Task: estimate the r2SCAN+U result for FeMo<sub>3</sub>O<sub>6</sub> (space group Iba2, no. 45).
Answer: calculated E<sub>g</sub>^dir 1.41 eV

Task: estimate the r2SCAN+DMFT at 600 K result for LaMoO3 (space group Pnma) (double counting: following, kelvin: 600).
Answer: proportion of states on the magnetic ions at the poorer edge of the DMFT band gap, defined as 0 if the gap is absent or set by a broad band 78 %

Q: What does r²SCAN give for K<sub>5</sub>Sr<sub>3</sub>Nb<sub>4</sub>Mo<sub>4</sub>O<sub>24</sub> (space group C2, no. 5)?
A: The atomic volume is 12.6 A^3/atom.

Q: What does r2SCAN+rVV10 give for Zr<sub>2</sub>WSe<sub>7</sub> (space group P2<sub>1</sub>/m, no. 11)?
A: The D<sub>calc</sub> is 6.89 g cm⁻³, the energy above the convex hull of competing phases is 59 meV/atom, the atomization energy per atom is 5.02 eV/atom and the total DOS at the Fermi energy is 0.12 per eV per atom.

Q: What does r²SCAN give for Ba<sub>2</sub>AgC (space group C2/m, no. 12)?
A: The D<sub>calc</sub> is 4.23 g cm⁻³, the energy above the convex hull of competing phases is 48 meV/atom, the atomization energy per atom is 3.78 eV/atom and the total DOS at the Fermi energy is 0.58 per eV per atom.

Q: What does r²SCAN give for Rb2CuVO4 (space group P-4)?
A: The magnetization M is 0.00 Bohr magnetons per atom.

Q: What does r2SCAN+U give for Ni2InAlO5 (space group C2/m)?
A: The energy above the convex hull of competing phases is 50 meV/atom.

Q: What does HSE give for Ca2Fe6O11 (space group R-3m)?
A: The calculated E<sub>g</sub>^dir is 4.13 eV, the D<sub>calc</sub> is 3.50 g cm⁻³ and the energy above the convex hull of competing phases is 72 meV/atom.

Task: estimate the PBEsol+DMFT at 600 K with a fixed double counting, paramagnetic result for Ti<sub>2</sub>SiC MAX phase.
Answer: DMFT gap in the paramagnetic phase 0.0 eV, m*/m<sub>band</sub> (DMFT) 1.11, Sommerfeld coefficient γ per formula unit from DMFT 4.9 mJ/(mol K²), DMFT instantaneous local magnetic moment 1.57 Bohr magnetons and long-time local moment from DMFT 0.09 Bohr magnetons

Task: estimate the G0W0@r2SCAN, before the exciton result for La<sub>4</sub>SbO<sub>4</sub>I (space group C2/m, no. 12).
Answer: calculated E<sub>g</sub> (G0W0, no excitonic correction) 1.14 eV

Q: What does r²SCAN give for YThFe<sub>2</sub>B<sub>2</sub> (space group P4mm, no. 99)?
A: The atomic volume is 16.6 A^3/atom.

Task: estimate the r²SCAN result for Sr3MnO4 (space group Pmmm).
Answer: D<sub>calc</sub> 5.20 g cm⁻³, energy above the convex hull of competing phases 5 meV/atom, atomization energy per atom 5.23 eV/atom and total DOS at the Fermi energy 0.05 per eV per atom

Task: estimate the r²SCAN result for RbNiO<sub>2</sub> (space group Cmce, no. 64).
Answer: calculated E<sub>g</sub> 1.17 eV

Q: What does r²SCAN give for Ba<sub>2</sub>(AsO<sub>4</sub>)F (space group P2<sub>1</sub>/c, no. 14)?
A: The atomic volume is 18.4 A^3/atom.

Q: What does r²SCAN give for 6H-silicon carbide(11-20) (space group P6<sub>3</sub>mc, no. 186)?
A: The surface formation energy is 3.09 J/m2.
When SiC (phase not stated) is measured, the mean surface energy is 2.8 J/m² (ceramic).

Task: estimate the r2SCAN+rVV10 result for Ni4Co3V9B18N18Cl32 (space group P3m1).
Answer: D<sub>calc</sub> 2.92 g cm⁻³, energy above the convex hull of competing phases 28 meV/atom and atomization energy per atom 5.24 eV/atom

Q: What does PBEsol+DMFT at 600 K with no U on the anions and a fixed double counting, paramagnetic give for TcFe2P (space group I-4) (double counting: fixed, bands: pbesol, kelvin: 600)?
A: The DMFT gap in the paramagnetic phase is 0.0 eV, the m*/m<sub>band</sub> (DMFT) is 2.40, the Sommerfeld coefficient γ per formula unit from DMFT is 33.7 mJ/(mol K²), the largest dynamically screened local magnetic moment along a single axis in the paramagnetic phase (DMFT) is 1.12 Bohr magnetons and the maximum DMFT instantaneous local moment √⟨m_z²⟩ is 2.01 Bohr magnetons.

Task: estimate the r2SCAN+U result for Cs3Cu2O5 (space group Cmcm).
Answer: maximum local moment m<sub>max</sub> 0.92 Bohr magnetons, spontaneous magnetization 0.00 T and energy gain of the FM state over the most stable alternative spin configuration -3 meV per magnetic atom

Q: What does r2SCAN+U give for Cu4VO4 (space group P-1)?
A: The E<sub>form</sub> is -1.13 eV/atom.

Q: What does r²SCAN give for Cu<sub>2</sub>IrO<sub>5</sub> (space group Cmmm, no. 65)?
A: The E<sub>form</sub> is -0.67 eV/atom.

Q: What does r2SCAN+rVV10 give for BiCuTiO4 (space group P21)?
A: The E<sub>form</sub> is -1.90 eV/atom.

Q: What does r2SCAN+U+rVV10 give for Ti<sub>2</sub>O<sub>3</sub>(NO<sub>3</sub>)<sub>2</sub> (space group P-1, no. 2)?
A: The D<sub>calc</sub> is 2.65 g cm⁻³.

Q: What does r²SCAN give for ScMnNi (space group Imma, no. 74)?
A: The energy by which the lowest altermagnetic ordering is favored over its best non-AM competitor is -70.4 meV per magnetic atom.

Task: estimate the r²SCAN result for NiRhSe<sub>4</sub> (space group P2<sub>1</sub>/c, no. 14).
Answer: D<sub>calc</sub> 7.26 g cm⁻³, energy above the convex hull of competing phases 32 meV/atom, atomization energy per atom 3.76 eV/atom and total DOS at the Fermi energy 0.53 per eV per atom